DFT results

compound, symmetry, system, functional, remark, E_vac − EF [eV]
YPdAs, Pnma, "(100) surface, 6.9 Å film", r2SCAN, -, 2.5
tetragonal U2Pt2In, P42/mnm, "(100) surface, 3.7 Å slab", LDA, -, 3.6
BaInP, Pnma, "(100) surface, 7.6 Å film", HSE06, -, 3.2
tetragonal Cu5Zn2Al, I4/mmm, "(100) surface, 7.4 Å slab", PBEsol, -, 4.5
orthorhombic CrCo2, Cmcm, "(001) surface, 3.9 Å slab", r2SCAN, doubtful, 4.7
tetragonal FeCuAl, P4/nmm, "(100) surface, 7.3 Å slab", rVV10, -, 4.2
CaZnIn4, -, "(110) film, about 13 Å thick (on the ordered crystal's own axes)", GAM, -, 3.5
monoclinic CaMgAuIn, C2/m, "(110) surface, 12.4 Å slab", PBEsol, -, 3.9
hexagonal molybdenum dinitride (MoN2), P-6m2, "(11-20) surface, 8.7 Å slab", PBEsol, -, 3.4
cubic FeRh2In, Fm-3m, "(110) surface, 6.5 Å slab", PBEsol, -, 4.7
tetragonal MgPt5Pd2, I4/mmm, "(100) surface, 3.9 Å slab", BEEF-vdW, -, 5.3
monoclinic Cr2Ta2C3, C2/m, "(110) surface, 8.6 Å slab", HISS, -, 3.2
orthorhombic HfZrN2, Pmmn, "(001) surface, 16.3 Å slab", r2SCAN+D3(BJ), -, 3.6
Ta2TiPt2Se10, Cm, "sheet, 2 layers", v2-sregTM, -, 5.2
rhombohedral ZnInF6, R-3, "(11-20) surface, 5.3 Å slab", HSE06, -, 11.0
orthorhombic Mg8Au3Sn2, Cmmm, "(110) surface, 7.6 Å slab", PBEsol, -, 3.7
tetragonal Ba2Zn, I4/mcm, "(101) surface, 5.5 Å slab", optPBE-vdW, -, 2.5
Pd8Si2P, C2/m, "(110) surface, 7.7 Å film", PBEsol, -, 4.6
rhombohedral V3N2, R-3c, "(0001) surface, 7.1 Å slab", LDA, -, 5.4
trigonal NiCu2, P-3m1, "(0001) surface, 6.1 Å slab", r2SCAN, -, 4.9
orthorhombic Mg3IrCu, Cmcm, "(100) surface, 8.9 Å slab", r2SCAN, -, 3.7
YNi4ZnSn2, R-3m, "(11-20) surface, 8.4 Å film", PBEsol, -, 4.4
Zr2TaMoC4, R3m, "(11-20) surface, 8.0 Å film", optB88-vdW, -, 3.9
rhombohedral Sr4Pt2Au, R-3m, "(10-11) surface, 8.8 Å slab", SCAN+rVV10, -, 2.7
epsilon-Cu3Sn, Pmmn, "(001) surface, 4.8 Å slab", r2SCAN+SOC, -, 4.6
monoclinic BaIn3Bi2, C2/m, "(110) surface, 15.9 Å slab", PBEsol, -, 3.4
monoclinic Ca6O5F, C2/m, "(010) surface, 10.1 Å slab", PBEsol, -, 2.9
W3GeSi5, -, "(110) film, about 9 Å thick", HSE06, -, 4.4
tetragonal YbPb, P4/mmm, "(110) surface, 5.0 Å slab", r2SCAN, -, 2.9
PdSnSe3, P21/m, "sheet, 2 layers", rVV10, -, 5.3
monoclinic V2Se3, P21/m, "(010) surface, 6.5 Å slab", HSE06, -, 5.2
YRuSb2, P4/nmm, "(101) surface, 11.8 Å film", SOGGA, -, 4.3